Calculations on the band of the C-C stretch of CH3 bonded to C (mixed with the skeletal bend at C bonded to three C and Hf; one mode per cell) at the reacting site after the step N-H* + Hf(MeCp)2Me(OMe) → N-Hf(MeCp)2(OMe)* + CH4 on β-Si3N4(0001) with 6.0 NH2 and 6.0 NH per nm² (1.5 nm² cell) with rev-vdW-DF2 (remark: such values missed their lab check in r2SCAN+rVV10; the product may have lower forms) yield a harmonic frequency ω of 626 cm^-1.
Calculations on chromium on the lanthanum site in hexagonal La₂O₃ in P3̄m1 (charge 0, spin 3/2, about Cs symmetry, nucleus: Cr with 4 O at 1.86 to 1.94 Å, part of the defect and with the most spin) with HSE (remark: transition-metal guests' couplings missed their lab check; the orbital term is left out, and may be large) yield a ⁵³Cr isotropic HFCC a_iso of 28.1 MHz and a ⁵³Cr dipolar hyperfine coupling A_dip (A∥ = A_iso + 2A_dip) of 1.08 MHz.
Calculations on an ordered monolayer of the carboxylic acid C9H18O2 (R-COOH → RCOO* + H*, R = octyl, H* on a surface anion) on clean rutile TiO₂ (110) surface (molecular coverage 2.61 nm⁻², 1 per periodic cell) with rev-vdW-DF2 (remark: this kind of calculation missed its lab check; sensitive to the slab's thickness) yield a molecular layer thickness, taken as the vertical distance from the uncoated surface's top atom to the layer's top atom, H not counted of 6.6 Å.
Calculations on the gas-phase ligand exchange Ir(acac)(CO)2 + TiCl4 → IrCl(CO)2 + Ti(acac)Cl3 (acac: acetylacetonate) with PW6B95-D3(BJ)//ωB97X-D3(BJ) (remark: not checked against measurements) yield an enthalpy of the singlet transition state for step 1 of 2 relative to the separated reactants at 298 K of 18.2 kJ/mol.
With rev-vdW-DF2, we obtain for an interstitial nitrogen impurity just beneath the (100) face of rhodium (N coverage 10.4 atoms/nm² (6 per cell), most weakly bound atom at its most stable subsurface site within 2.15 Å of the surface, the rest staying adsorbed) (remark: a whole plane shifted sideways, so it may depend on the slab's size; metastable, as a structure with one of the layer's atoms under the surface lies lower) a N local vibrational mode (LVM) frequency, lowest of three, host frozen of 503 cm^-1, a wavenumber ν̃ of the second highest of three localised nitrogen vibrations in a static lattice of 600 cm^-1 and a N vib. freq. (fixed host, max. of 3 modes) of 689 cm^-1.
With rev-vdW-DF2//r2SCAN+rVV10, we obtain for the etch step *Ga + *PH2 + HBr(g) → *Ga-Br + PH3(g) (HBr turning PH2 into PH3; once the site has reacted with 2 HBr) on clean (110) surface of GaP (surface unit cell of 1.25 nm²) (remark: not checked against measurements; a higher saddle may lie on the way; the saddle covers only a later part of the step) an intrinsic activation energy (relative to the adsorbed reactant) of 0.72 eV and an apparent activation barrier relative to the separated reactants of 0.23 eV.
Calculations on a surface N atom (bonded to 4 Ta, and to B of the adsorbate; 0.3 Å above the adsorbate-free surface's top heavy atom) beside intact adsorbed BF3 on clean c-TaN(100) with a distorted structure (surface concentration Γ = 0.65 nm⁻²) with r2SCAN on r2SCAN+rVV10 geometries (remark: the thin slab distorts; the surface is metastable, as it has a lower form) yield a Bader effective charge of nitrogen in the ground state of -1.84 e and a Bader charge on N in the core-hole state, including the charge of the hole of -1.52 e.
With LDA, we obtain for SnSSe(S-Sn-Se)/SnSe₂, halfway between AbC AcB and AbC BaC, SnSSe on top and its atoms listed from the bottom (bottom-up stacking notation, uppercase anions, strained into a commensurate 1×1 cell) (remark: not checked against measurements) a stacking energy with respect to AbC AcB of 23.94 meV per unit cell, a vdW gap d_vdW (atomic plane to atomic plane) of 2.885 Å and a dipole potential step (upper vacuum relative to lower vacuum) of 184.6 mV.
With RPBE//rev-vdW-DF2, we obtain for the elementary step Si₃H₈(ads) → SiH₃SiHSiH₃(ads) + H(ads) on CsCl-structured RuSi(110) terminated by both Ru and Si, at CO precoverage of 6.2 nm⁻² (0.97 nm² surface supercell) (remark: the barrier may be too high, as the path starts above the reactants' lowest state) an apparent activation energy relative to the gas-phase reactant of 1.38 eV and a difference in gas-referenced transition-state energy between the covered and clean surfaces (covered − clean) of 3.03 eV.
With ωB97M-V/C-PCM//B3LYP-D4, we obtain for the aqueous oxidation of the Si-H bond of SiH-H on an edge of a ten-atom cage cut from silicon and capped with H, as on a (100) face (a cluster model of silicon) by ClO⁻ (3 further explicit waters, etchant at 1 mol/L, multistep oxidation) (remark: this method missed its lab check; in ωB97M-V/SMD it lies below a neighboring minimum, so is no barrier from that side) a ΔG‡(TS1) vs. separated reactants (Si–O formation, 25 °C) of 44.4 kJ/mol.
With LAK on r2SCAN+rVV10 geometries, we obtain for 2H-MoS₂ (P63/mmc) with a substitutional F_S density of 3.7×10²⁰ cm⁻³ (1% of the S sublattice) (layered bulk, q = 0 dopants in a periodic supercell, cell fixed at the host r2SCAN+rVV10 lattice, dopant site m, spin-orbit coupling not included) (remark: not checked against measurements; another form is close in energy, and other methods may prefer it; one dopant per cell can't show mixed charge states) a number of itinerant carriers in the host bands per dopant of 0.00.
Calculations on Ga on Al's site next to Ga on Al's site in alpha-Al2O3 in R-3c (charge +1, spin 1/2, about C1 symmetry, nucleus: Ga with 5 O at 1.84 to 2.04 Å, part of the defect, 2.39 Å from the atom with the most spin) with HSE (remark: the isotropic part lacks core polarization) yield a smallest-magnitude principal value of the ⁶⁹Ga hyperfine tensor of -54.1 MHz, an intermediate-magnitude principal value of the ⁶⁹Ga hyperfine tensor of -58.8 MHz and a ⁶⁹Ga A-tensor eigenvalue of largest magnitude of -59.4 MHz.
With PBEsol ΔSCF on r2SCAN+rVV10 geometries, we obtain for an O atom (bonded to H and C, and to Si of the surface) of intact adsorbed tBuOH on clean CoSi₂(111) with the surface stacking sequence Si/Co/Si (surface concentration Γ = 0.91 nm⁻²) (remark: not checked against measurements) a core-level O 1s binding-energy shift (relative to O bonded to H and C in gaseous tBuOH, after adding the adsorbate-free surface's work function) of 0.33 eV.
With HSE, we obtain for nickel on the germanium site in quartz-type GeO₂ (remark: this charge state isn't settled) a nearest-neighbour Ni–O distance, charge state +3 of 1.75 Å, an off-centre displacement of the Ni atom at charge +3 of 2.28 Å, a nearest-neighbour Ni–O distance, charge state +2 of 1.82 Å, an off-centre displacement of the Ni atom at charge +2 of 1.92 Å, a nearest-neighbour Ni–O distance, charge state -1 of 1.81 Å and an off-centre displacement of the Ni atom at charge -1 of 0.03 Å.
Calculations on the aqueous cleavage of the Si-Ge bond of SiH2(GeH3)-GeH3 (a cluster model of SiGe) by OH⁻ (2 further explicit waters, etchant at 1 mol/L, associative path) with ωB97M-V/C-PCM//B3LYP-D4 (remark: this method missed its lab check) yield a relative free energy of the product complex (PC) at 25 °C, with the sum of the isolated reactants set to zero of -66.4 kJ/mol.
With r²SCAN, we obtain for a pair made of fluorine on the nitrogen site and beryllium on the gallium site in gallium nitride GaN (charge +1, atom: N with 1 Be at 1.70 Å and 3 Ga at 1.95 to 1.97 Å, 1.7 Å from the defect) a ground-state partial charge on nitrogen from Bader analysis of -1.79 e and a N Bader charge variation ΔQ with respect to the perfect lattice of -0.18 e.
Calculations on the copper interstitial in rhombohedral LaAlO₃ in R3̄c with DD-RSH-CAM (remark: a lower state may be missing; this method missed its lab check on levels) yield a ZPL for capture of a valence-band hole (initial charge state +1) of 3.52 eV, a Franck–Condon shift for hole capture at charge +1 of 1.41 eV, an avg. phonon energy (h⁺ capture at q = +1) of 70 meV, a classical activation energy for non-radiative capture of a hole by the defect with charge +1 of 0.79 eV, an emission peak energy for radiative hole capture in charge state +1 of 2.11 eV and an emission linewidth at 300 K for hole capture by the +1 charge state of 0.79 eV.
With RPBE on PBEsol geometries, we obtain for Ge on Al's site at the 1/2⟨110⟩ 60° dislocation in Al in Fm-3m (Burgers vector 1/2⟨110⟩, line along ⟨110⟩, glide plane (111), one defect per 8.5 Å of line) (remark: the same calculation in r2SCAN missed its lab check) a defect–dislocation binding energy, positive for attraction of 0.15 eV.
Calculations on an O atom (neighbours Ga at 1.87 Å (which has 4 O), Ga at 1.95 Å (5 O), Zn at 1.96 Å (4 O)) in amorphous phase of In-Ga-Zn-O with 1:3:2 cation stoichiometry (quenched sample no. 6, free of defects, convolved with a 1 eV broadening function, energies calibrated on the observed peak of ZnO) with r2SCAN with half a core hole (remark: not checked against measurements; a learned potential made the glass) yield a σ_peak (O K-edge absorption, 1st of 3 peaks) of 1.14 Mb, an O K-edge absorption cross section at the 2nd of 3 peaks of 1.33 Mb and an O K-edge XANES peak cross-section (peak 3 of 3) of 0.99 Mb.
With all-electron r2SCAN ΔSCF on r2SCAN+rVV10 geometries, we obtain for a Cl atom (bonded to F) of gaseous chlorine monofluoride (ClF) (molecule in isolation) a Cl 2p3/2 binding energy shift relative to Cl bonded to H in gas-phase HCl of 1.92 eV.
Calculations on the metal atom (of those within 4 Å) whose 1s level changes most at interstitial H (charge +1) in amorphous indium zinc oxide with an atomic In:Zn ratio of 1:1 with r2SCAN ΔSCF (remark: not checked against measurements; a learned potential made the glass; some sites include a lasting rearrangement of the glass) yield an intersite spread in the chemical shift of the In 3d photoelectron binding energy (1σ, restricted to the 14 sites where that atom is In) of 0.15 eV.
Calculations on a W atom (bonded to 6 Cl, and to 2 Ni and 2 Al of the surface) of intact adsorbed WCl6 on clean (110) surface of NiAl (surface concentration Γ = 1.08 nm⁻²) with PBEsol ΔSCF on r2SCAN+rVV10 geometries (remark: its lab check passed, but had no case like this; partly dissociated, with a bond stretched by over 18%; may be in another magnetic state; its calibration, in a metal, may not carry over; at best metastable, as a reacted form is lower; less sure for a transition metal in a compound) yield a W 4f7/2 core-level binding energy (CLBE, Fermi-level reference, aligned to one measured peak) of 32.60 eV.
With HSE, we obtain for ZnO (wurtzite), Co content 25% of cation sites (fully relaxed, single Zn₃₆Co₁₂O₄₈ SQS) (remark: not checked against measurements; an electronic state is unsure) a kt^2 of 6.6 %.
With r²SCAN, we obtain for a free-standing 1.19 nm thick (110) film of cubic Sc-Al compound ScAl in Pm3̄m (5-layer slab) (remark: not checked against measurements) an excess energy with respect to bulk at 0 K of 0.278 eV/atom and an energy relative to bulk, normalised to the nominal surface area (T = 0 K) of 1.39 J m-2.